a free-standing (001) film of 6 cation layers cut from polar orthorhombic (Pca21) Hf0.5Zr0.5O2, polar axis c, Hf and Zr in alternate planes, at +1.5% biaxial strain, with 1 × (OH⁻ added on the positive face and H⁺ added on the negative face) per 27 Å² cell
functional: HSE06 on r2SCAN+rVV10 geometries
remark: not checked against measurements; sensitive to the arrangement of H
vacuum level (VL) offset of the +P face with respect to the −P face: 0.40 eV

free-standing (101) slab of polar orthorhombic (Pca21) HfO2 with 8 cation layers, polar c axis, coverage of 3 HF per 36 Å² on each face
functional: r2SCAN+rVV10
remark: not checked against measurements; it may have no barrier to the lower form; sensitive to the arrangement of H; only metastable
vacuum level (VL) offset of the +P face with respect to the −P face: -2.07 eV
IP − IP_bare (each from the bulk valence band edge and averaged over both faces): 0.80 eV

free-standing (101) slab of polar orthorhombic (Pca21) ZrO2 with 8 cation layers, polar c axis, coverage of 5 H2O per 37 Å² on each face
functional: r2SCAN on r2SCAN+rVV10 geometries
remark: not checked against measurements; it may have no barrier to the lower form; some molecules are loosely bound and turn easily; sensitive to the arrangement of H; only metastable
vacuum level (VL) offset of the +P face with respect to the −P face: -3.58 eV